DFT results

r2SCAN run on InZr4Te8 (R-3m) finished: computed band gap = 0.00 eV